First-principles data

Hf₈ON₇ (#225) was studied in DFT (r2SCAN), where its net moment equals 0.00 μB per atom.
Within DFT (r2SCAN), Cs₂Rb₂Ge₂Ta₂Si₂O₁₅ (#5) is found to have a net moment of 0.00 μB per atom.
Within DFT (r2SCAN), BaCoN (P4/mmm) is found to have a net moment of 0.00 μB per atom.
Zn5In4As4Te5 (Cmc21) was studied in r2SCAN+rVV10, where its net moment equals 0.00 μB per atom.
Na₄P₂Se₆ (#12) was studied in r2SCAN+rVV10, where its net moment equals 0.00 μB per atom.
C₆H₁₂P₆O₂N₈Cl₆ (#2) was studied in r2SCAN+rVV10, where its net moment equals 0.00 μB per atom.
Within DFT (r2SCAN), Ba₂CaThH₂O₄ (#14) is found to have a net moment of 0.00 μB per atom.
Within DFT (r2SCAN), Zr₂TiVN₄ (#166) is found to have a net moment of 0.00 μB per atom.
Bi₈In₂RhIrTa₄O₂₈ (#1) was studied in hybrid DFT (HSE06), where its net moment equals 0.00 μB per atom.
Ba7Bi7O18 (R-3) was studied in r2SCAN+U, where its net moment equals 0.00 μB per atom.
Within r2SCAN+rVV10, Rb₂Ga₂Se₃ (#12) is found to have a net moment of 0.00 μB per atom.
Sr4Cu3Sb4S12 (P1) was studied in r2SCAN+rVV10, where its net moment equals 0.00 μB per atom.